Li2SiSO6 (space group R3); PBE0+SOC; lowest optical phonon at the zone centre (negative if imaginary): 295.5 cm⁻¹
Al5CoRh2W2 (space group P-1), atomic ordering with P-1 symmetry; PET-OMat-S (machine-learned potential); volume: 14.1 Å³/atom
CuMn4Pt3 (space group I4/mmm), pressurized to 15 GPa; PBEsol+SOC (remark: doubtful); net magnetic moment: 1.17 μB/atom
Al2In2SrBaTe8 (space group P422); GGA-PBEsol; elastic constant C33: 57.31 GPa; elastic constant C44: 12.61 GPa; Poisson's ratio (Hill average): 0.261; longitudinal speed of sound in a polycrystal: 2.856 km/s; transverse speed of sound in a polycrystal: 1.625 km/s; elastic Debye temperature: 164.7 K